ZrRe2 in R-3m, (10-14) surface; r²SCAN; surface energy: 2.97 J/m2
Mg<sub>2</sub>CdSe<sub>3</sub> (10-12) in P-3m1, no. 164; r²SCAN; surface energy: 0.37 J/m2
In7AlAs8 in C2, (102) surface; r²SCAN+rVV10; surface energy: 0.72 J/m2
Mn<sub>5</sub>Si (201) in C2/m, no. 12; r²SCAN; surface energy: 1.91 J/m2
molybdenum(IV) sulfide (0001) in P-62c, no. 190; r²SCAN+rVV10; surface energy: 0.16 J/m2
KGa<sub>3</sub>O<sub>5</sub> (011) in P2<sub>1</sub>2<sub>1</sub>2<sub>1</sub>, no. 19; r²SCAN; surface energy: 0.86 J/m2
Cu<sub>2</sub>HfI<sub>6</sub> (1-10) in P-1, no. 2; r²SCAN+rVV10; surface energy: 0.10 J/m2
ScW<sub>2</sub>Mo (10-12) in P3m1, no. 156; r²SCAN; surface energy: 2.70 J/m2